Simulation summary

1. ordered Al0.5Ga0.5Sb0.25As0.75 in #25: TPSS harmonic mean of the directional hole effective masses 0.148 m_0
2. HfCaSb in #129: r2SCAN volume per atom 26 Å^3/atom
3. Al5BN6 in P31m, +2% uniaxial strain along [0001]: PET-OMat-S+D3(BJ) (machine-learned potential) Tr(κ_L)/3 at room temperature 111.6 W/m·K, lattice thermal conductivity perpendicular to the c axis at room temperature 109.0 W/m·K, κ_L along the c axis at room temperature 116.7 W/m·K, isotopically pure lattice thermal conductivity κ_pure at room temperature, averaged over x, y and z 112.2 W/m·K
4. paramontroseite VO2 in #62, -1.2% (010) biaxial strain: HSE12s (remark: doubtful) calculated E_g 2.0 eV [expt.: unstrained VO2 (monoclinic): band gap = 0.7 eV (semiconducting phase below 67 C)]